Computed values

At the r2SCAN level, InN (space group P63mc) with 1.39% Sn occupancy of the In sites (4.5×10²⁰ Sn atoms per cm³) (regular array of uncharged dopant atoms, r2SCAN-optimized cell of the undoped host, site point group 3m) (remark: not checked against measurements) shows a mean nearest-neighbor distance of Sn of 2.090 Å, a shortest nearest-neighbor distance of Sn of 2.088 Å, a longest nearest-neighbor distance of Sn of 2.094 Å, a displacement of Sn from the lattice site of 0.00 Å and a mean nearest-neighbor distance of the replaced atom in the undoped host of 2.163 Å.